Simulation summary

S2 Se2 V1 W1 (#187) | revPBE | density of states N(E) averaged over approximately E_F ± 0.2 eV: 0.259 states/eV per atom | spin polarization near the Fermi level: -4.68 % | maximum local spin moment: 0.679 Bohr magnetons